Calculated properties

Calculations on HfTi2VO8 (space group Cmmm) (+1.6% biaxial strain in the (010) plane, other dimensions held) with DFT-LDA yield a calculated VBM–CBM gap of 0.00 eV.